DFT results

## Zr<sub>2</sub>Ti<sub>2</sub>CN<sub>3</sub> (R3m, no. 160)
PET-OMat-S (machine-learned potential) results
shear modulus (VRH average): 145.9 GPa
Young's modulus (Voigt–Reuss–Hill average): 365.1 GPa
second-order elastic constant C<sub>11</sub>: 431.2 GPa
second-order elastic constant C<sub>12</sub>: 144.5 GPa
second-order elastic constant C<sub>13</sub>: 157.1 GPa
second-order elastic constant C<sub>33</sub>: 424.1 GPa

## YPdBC (P4/nmm)
PET-MAD-S 1.6 (machine-learned potential) results
shear modulus (VRH average): 81.98 GPa
Young's modulus (Voigt–Reuss–Hill average): 207.5 GPa
second-order elastic constant C<sub>11</sub>: 244.7 GPa
second-order elastic constant C<sub>12</sub>: 103.6 GPa
second-order elastic constant C<sub>13</sub>: 89.08 GPa
second-order elastic constant C<sub>33</sub>: 276.7 GPa

## Fe<sub>12</sub>GaGe<sub>3</sub> (Imm2, no. 44)
PET-OMat-S (machine-learned potential) results
shear modulus (VRH average): 66.25 GPa
Young's modulus (Voigt–Reuss–Hill average): 168.5 GPa
highest zone-center phonon frequency of the computed cell: 284.6 1/cm
enthalpy of mixing ΔH<sub>mix</sub> from the P63/mmc end members Fe<sub>3</sub>Ge and Fe<sub>3</sub>Ga: -1.792 meV/atom
Poisson's ratio ν<sub>H</sub> in the Hill approximation: 0.272
longitudinal wave velocity of the polycrystalline aggregate: 5.053 km s⁻¹

## Cs2RbI3 (Immm)
SevenNet-0 (machine-learned potential) results
shear modulus (VRH average): 2.61 GPa
Young's modulus (Voigt–Reuss–Hill average): 7.19 GPa
Poisson's ratio ν<sub>H</sub> in the Hill approximation: 0.381
longitudinal wave velocity of the polycrystalline aggregate: 1.955 km s⁻¹
transverse elastic wave velocity in the polycrystal: 0.858 km s⁻¹
θ<sub>D</sub>^el: 74.82 K

## Co<sub>2</sub>Ni<sub>2</sub>Cu (P-3m1, no. 164)
PET-OMat-S (machine-learned potential) results
shear modulus (VRH average): 86.10 GPa
Young's modulus (Voigt–Reuss–Hill average): 221.6 GPa
second-order elastic constant C<sub>11</sub>: 307.1 GPa
second-order elastic constant C<sub>12</sub>: 118.9 GPa
second-order elastic constant C<sub>13</sub>: 92.74 GPa
second-order elastic constant C<sub>33</sub>: 335.2 GPa

## Y<sub>2</sub>C<sub>3</sub>N<sub>6</sub> (C2/m, no. 12)
DFT-r2SCAN results
shear modulus (VRH average): 46.42 GPa
Young's modulus (Voigt–Reuss–Hill average): 122.0 GPa
Poisson's ratio ν<sub>H</sub> in the Hill approximation: 0.314

## Mg<sub>2</sub>AlGa<sub>3</sub>O<sub>8</sub> (R-3m, no. 166)
DFT-HSE06 results
shear modulus (VRH average): 90.84 GPa
Young's modulus (Voigt–Reuss–Hill average): 235.3 GPa
enthalpy of mixing ΔH<sub>mix</sub> from the Fd-3m end members MgAl<sub>2</sub>O<sub>4</sub> and MgGa<sub>2</sub>O<sub>4</sub>: 5.742 meV/atom
Poisson's ratio ν<sub>H</sub> in the Hill approximation: 0.295
longitudinal wave velocity of the polycrystalline aggregate: 8.045 km s⁻¹
transverse elastic wave velocity in the polycrystal: 4.338 km s⁻¹

## Sr2Nb2O7 (C2/m)
SevenNet-0 (machine-learned potential) results
shear modulus (VRH average): 21.60 GPa
Young's modulus (Voigt–Reuss–Hill average): 58.95 GPa
Poisson's ratio ν<sub>H</sub> in the Hill approximation: 0.364
longitudinal wave velocity of the polycrystalline aggregate: 5.120 km s⁻¹
transverse elastic wave velocity in the polycrystal: 2.365 km s⁻¹
θ<sub>D</sub>^el: 300.0 K

## Sc<sub>3</sub>In<sub>2</sub>Al<sub>3</sub>N<sub>8</sub> (P3m1, no. 156)
PET-OMat-S+D3(BJ) (machine-learned potential) results
shear modulus (VRH average): 60.49 GPa
Young's modulus (Voigt–Reuss–Hill average): 160.6 GPa
second-order elastic constant C<sub>11</sub>: 246.4 GPa
second-order elastic constant C<sub>12</sub>: 111.9 GPa
second-order elastic constant C<sub>13</sub>: 112.1 GPa
second-order elastic constant C<sub>33</sub>: 232.8 GPa

## HfSnPtS<sub>6</sub> (Cm, no. 8)
MACE-MPA-0+D3(BJ) (machine-learned potential) results
shear modulus (VRH average): 25.10 GPa
Young's modulus (Voigt–Reuss–Hill average): 63.92 GPa
highest zone-center phonon frequency of the computed cell: 337.3 1/cm
enthalpy of mixing ΔH<sub>mix</sub> from the C2/m end members Sn<sub>2</sub>PtS<sub>6</sub> and Hf<sub>2</sub>PtS<sub>6</sub>: 1.420 meV/atom
Poisson's ratio ν<sub>H</sub> in the Hill approximation: 0.273

## BaSrTiRuO<sub>6</sub> (F-43m, no. 216)
SevenNet-0 (machine-learned potential) results
shear modulus (VRH average): 72.13 GPa
Young's modulus (Voigt–Reuss–Hill average): 186.9 GPa
highest zone-center phonon frequency of the computed cell: 711.1 1/cm
Poisson's ratio ν<sub>H</sub> in the Hill approximation: 0.296
longitudinal wave velocity of the polycrystalline aggregate: 6.396 km s⁻¹
transverse elastic wave velocity in the polycrystal: 3.445 km s⁻¹

## CoNi2Al2 (R-3m)
EAM (force field) results
shear modulus (VRH average): 58.67 GPa
Young's modulus (Voigt–Reuss–Hill average): 156.4 GPa
second-order elastic constant C<sub>11</sub>: 212.4 GPa
second-order elastic constant C<sub>12</sub>: 105.4 GPa
second-order elastic constant C<sub>13</sub>: 112.1 GPa
second-order elastic constant C<sub>33</sub>: 360.4 GPa

## Cd3ZnTe2Se2 (C2)
Stillinger-Weber (force field) results
shear modulus (VRH average): 25.74 GPa
Young's modulus (Voigt–Reuss–Hill average): 66.32 GPa
highest zone-center phonon frequency of the computed cell: 294.5 1/cm
enthalpy of mixing ΔH<sub>mix</sub> from the I-42m end members Cd<sub>3</sub>ZnTe<sub>4</sub> and Cd<sub>3</sub>ZnSe<sub>4</sub>: 9.432 meV/atom
Poisson's ratio ν<sub>H</sub> in the Hill approximation: 0.288
longitudinal wave velocity of the polycrystalline aggregate: 3.871 km s⁻¹

## Zr2AuB2 (Cmmm)
PET-MAD-S 1.6 (machine-learned potential) results
shear modulus (VRH average): 91.79 GPa
Young's modulus (Voigt–Reuss–Hill average): 229.1 GPa
Poisson's ratio ν<sub>H</sub> in the Hill approximation: 0.248
longitudinal wave velocity of the polycrystalline aggregate: 5.398 km s⁻¹
transverse elastic wave velocity in the polycrystal: 3.125 km s⁻¹
θ<sub>D</sub>^el: 426.7 K

## ScNi<sub>8</sub>P<sub>2</sub> (C2/m, no. 12)
MACE-MPA-0 (machine-learned potential) results
shear modulus (VRH average): 69.22 GPa
Young's modulus (Voigt–Reuss–Hill average): 183.7 GPa
Poisson's ratio ν<sub>H</sub> in the Hill approximation: 0.327
longitudinal wave velocity of the polycrystalline aggregate: 6.062 km s⁻¹
transverse elastic wave velocity in the polycrystal: 3.076 km s⁻¹
θ<sub>D</sub>^el: 449.7 K

## Li<sub>2</sub>SrAsH (Cmcm, no. 63)
WC results
shear modulus (VRH average): 29.85 GPa
Young's modulus (Voigt–Reuss–Hill average): 71.45 GPa
Poisson's ratio ν<sub>H</sub> in the Hill approximation: 0.197
longitudinal wave velocity of the polycrystalline aggregate: 4.775 km s⁻¹
transverse elastic wave velocity in the polycrystal: 2.933 km s⁻¹
θ<sub>D</sub>^el: 374.9 K

## Rb<sub>2</sub>PdH<sub>4</sub> (I4/mmm, no. 139)
PET-OMAD-S (machine-learned potential) results
shear modulus (VRH average): 7.77 GPa
Young's modulus (Voigt–Reuss–Hill average): 19.59 GPa
second-order elastic constant C<sub>11</sub>: 21.96 GPa
second-order elastic constant C<sub>12</sub>: 10.17 GPa
second-order elastic constant C<sub>13</sub>: 6.93 GPa
second-order elastic constant C<sub>33</sub>: 31.84 GPa

## V<sub>2</sub>FeS<sub>4</sub> (Pm, no. 6)
PET-OMat-S (machine-learned potential) results
shear modulus (VRH average): 39.34 GPa
Young's modulus (Voigt–Reuss–Hill average): 97.39 GPa
highest zone-center phonon frequency of the computed cell: 411.8 1/cm
enthalpy of mixing ΔH<sub>mix</sub> from the P63/m end members V<sub>3</sub>S<sub>4</sub> and Fe<sub>3</sub>S<sub>4</sub>: -5.456 meV/atom
Poisson's ratio ν<sub>H</sub> in the Hill approximation: 0.238
longitudinal wave velocity of the polycrystalline aggregate: 5.246 km s⁻¹

## BaScAuSe3 (P21/m)
PET-MAD-S 1.6 (machine-learned potential) results
shear modulus (VRH average): 25.15 GPa
Young's modulus (Voigt–Reuss–Hill average): 64.24 GPa
Poisson's ratio ν<sub>H</sub> in the Hill approximation: 0.277
longitudinal wave velocity of the polycrystalline aggregate: 3.526 km s⁻¹
transverse elastic wave velocity in the polycrystal: 1.958 km s⁻¹
θ<sub>D</sub>^el: 219.2 K

## Hf<sub>2</sub>Ni<sub>2</sub>GaBi (I-42d, no. 122)
SevenNet-l3i5 (machine-learned potential) results
shear modulus (VRH average): 35.98 GPa
Young's modulus (Voigt–Reuss–Hill average): 98.79 GPa
second-order elastic constant C<sub>11</sub>: 195.7 GPa
second-order elastic constant C<sub>12</sub>: 95.91 GPa
second-order elastic constant C<sub>13</sub>: 96.79 GPa
second-order elastic constant C<sub>33</sub>: 196.8 GPa

## Ba<sub>4</sub>SSe<sub>3</sub> (Pmmm, no. 47)
DFT-PBEsol results
shear modulus (VRH average): 23.53 GPa
Young's modulus (Voigt–Reuss–Hill average): 59.40 GPa
Poisson's ratio ν<sub>H</sub> in the Hill approximation: 0.262

## Ba<sub>5</sub>Sr<sub>4</sub>Mg (P4/mmm, no. 123)
SevenNet-l3i5 (machine-learned potential) results
shear modulus (VRH average): 5.57 GPa
Young's modulus (Voigt–Reuss–Hill average): 14.45 GPa
second-order elastic constant C<sub>11</sub>: 18.42 GPa
second-order elastic constant C<sub>12</sub>: 4.82 GPa
second-order elastic constant C<sub>13</sub>: 11.39 GPa
second-order elastic constant C<sub>33</sub>: 17.29 GPa

## Ca<sub>3</sub>PBr<sub>3</sub> (Pm-3m, no. 221)
DFT (LDA) results
shear modulus (VRH average): 28.07 GPa
Young's modulus (Voigt–Reuss–Hill average): 69.74 GPa
second-order elastic constant C<sub>11</sub>: 109.0 GPa
second-order elastic constant C<sub>12</sub>: 13.13 GPa
second-order elastic constant C<sub>44</sub>: 19.31 GPa
Poisson's ratio ν<sub>H</sub> in the Hill approximation: 0.242

## Mg<sub>3</sub>HfTiMnN<sub>6</sub> (C2, no. 5)
DFT-PBEsol results
shear modulus (VRH average): 149.2 GPa
Young's modulus (Voigt–Reuss–Hill average): 360.5 GPa
highest zone-center phonon frequency of the computed cell: 701.8 1/cm
maximum site-projected spin moment: 2.674 μB
enthalpy of mixing ΔH<sub>mix</sub> from the C2/m end members Mg<sub>3</sub>HfTi<sub>2</sub>N<sub>6</sub> and Mg<sub>3</sub>HfMn<sub>2</sub>N<sub>6</sub>: 7.092 meV/atom
Poisson's ratio ν<sub>H</sub> in the Hill approximation: 0.208